{"compound": "CrCoAl₂", "space_group": "P4/mmm", "method": "r2SCAN", "bulk elastic modulus [GPa]": 130}